First-principles data

Task: estimate the r²SCAN result for PrB4 in P4/mbm.
Answer: ε″ (interband, 3 eV) 7.6 and ε″ (interband, 5 eV) 9.2

Task: estimate the r²SCAN result for Y2PdGe6 in Amm2, #38.
Answer: ε″ (interband, 3 eV) 16 and ε″ (interband, 5 eV) 8.0